## delafossite AgInO$_2$, applied [1$\bar{1}$00]–[11$\bar{2}$0] shear of +1.12%
SCAN+rVV10 results
conduction-band effective mass: 0.31 m_e

## K2TlPO4 (Imm2), +0.75% biaxial strain in the (001) plane
DD-RSH-CAM results
computed minimum direct band gap: 6.785 eV